Formula	Case	Theory	Remark	Result
adsorbate-free wurtzite-structure ZnO(10-10)	ordered monolayer of the alcohol C12H26O (R-OH → RO* + H*, R = dodecyl, H* on a surface anion), 3.98 molecules per nm², 2 per cell	rev-vdW-DF2	this kind of calculation missed its lab check; such changes were mostly too negative; protons moved, so the layer isn't quite the equation's product	work function change upon coating (vacuum level shift, no band bending) -0.99 eV
bare tetragonal SrTiO3(001), TiO2-ended	ordered monolayer of the amine C8H19N (R-NH2 → RNH2*, R = octyl), 3.3 molecules per nm², 1 per cell	rev-vdW-DF2	this kind of calculation missed its lab check; such changes were mostly too negative	work function change upon coating (vacuum level shift, no band bending) -2.14 eV
clean Ir(111) single-crystal surface	ordered monolayer of the phosphonic acid C18H39O3P (R-PO(OH)2 → RPO3H* + ½ H2, R = octadecyl), 4.49 molecules per nm², 2 per cell	rev-vdW-DF2	this kind of calculation missed its lab check; such changes were mostly too negative; a proton has passed between the heads, so the equation gives their average form	work function change upon coating -2.44 eV
hydroxylated α-Al2O3(0001) (15.3 bridging OH/nm²)	ordered monolayer of the aminosilane C15H35NOSi (O-H* + R-SiMe2(NMe2) → O-SiMe2R* + HNMe2, R = 11-hydroxyundecyl), 2.56 molecules per nm², 2 per cell	rev-vdW-DF2	this kind of calculation missed its lab check; such changes were mostly too negative	work function change upon coating (vacuum level shift, no band bending) -0.39 eV